Formula; System; Method; Remark; Binding energy (positive if bound) relative to a free Br atom (charge 0 before and after) [eV]; Binding energy (positive if bound) relative to a free Br atom (charge -1 before and after) [eV]; Binding energy (positive if bound) relative to a free Br atom (Fermi level at mid-gap of GaN) [eV]; Binding energy (positive if bound) relative to a free Br atom (Fermi level at the CBM of GaN) [eV]
a Ga dangling bond (backed by three N) with added Br near the interface of SiO2 on the polar faces of GaN; 0.7 Å into the GaN from interface 1, the Ga face, (0001), of GaN against SiO2; DFT (r2SCAN); "one site in one model; the site was built around H, so may be tight; a lower structure may be missing; the passivant doesn't stay bonded at the defect; the defect moves or rebonds away from this site; not checked against measurements"; 3.20; 3.38; 2.07; 3.20